First-principles data

When RbNbSe₂ [Pnma, orthorhombic] is calculated with DD-r2SCANH with spin-orbit coupling, the minimum direct energy gap less the fundamental gap with the dielectric-dependent hybrid DD-r²SCANH is 0.01 eV.
We ran DD-r2SCANH with spin-orbit coupling on YIn3S6 [P21/m] and found that its minimum direct energy gap less the fundamental gap with the dielectric-dependent hybrid DD-r²SCANH is 0.19 eV.
We ran DD-r2SCANH with spin-orbit coupling on Cu₂Mg₉Zn₁₄Te₂₄ [Pm, monoclinic] and found that its minimum direct energy gap less the fundamental gap with the dielectric-dependent hybrid DD-r²SCANH is 0.00 eV.
When InGeSiAs [Cc] is calculated with DD-r2SCANH with spin-orbit coupling, the minimum direct energy gap less the fundamental gap with the dielectric-dependent hybrid DD-r²SCANH is 0.00 eV.